gaseous CuCl(CNMe)⁻, doublet, anion of: chloro(methyl isocyanide)copper by ωB97X-D3(BJ) → q_Hirshfeld(Cu) 0.15 e, q_Hirshfeld(Cl) -0.56 e, Hirshfeld charge on the methyl isocyanide ligand -0.59 e, Hirshfeld spin population on the Cu atom 0.16, Hirshfeld spin population on the Cl atom 0.01, Hirshfeld spin population on the methyl isocyanide ligand 0.83
gaseous CuFCl⁺, triplet, cation of: chlorofluorocopper by ωB97X-D3(BJ) (remark: a ground state's spin is unsure) → q_Hirshfeld(Cu) 0.94 e, q_Hirshfeld(F) -0.26 e, q_Hirshfeld(Cl) 0.32 e, Hirshfeld spin population on the Cu atom 0.80, Hirshfeld spin population on the F atom 0.25, Hirshfeld spin population on the Cl atom 0.95
gaseous Cu(acac)(C2H4)⁺, doublet, cation of: (acetylacetonato)(ethylene)copper by ωB97X-D3(BJ) → q_Hirshfeld(Cu) 0.47 e, total Hirshfeld charge of the acac fragment 0.41 e, sum of Hirshfeld atomic charges over the ethylene ligand 0.12 e, Hirshfeld spin population on the Cu atom 0.02, Hirshfeld spin population on the acetylacetonato ligand 0.98, Hirshfeld spin population on the ethylene ligand 0.00
gaseous Cu(OH), name: hydroxocopper by ωB97X-D3(BJ) → q_Hirshfeld(Cu) 0.40 e, Hirshfeld charge on the OH ligand -0.40 e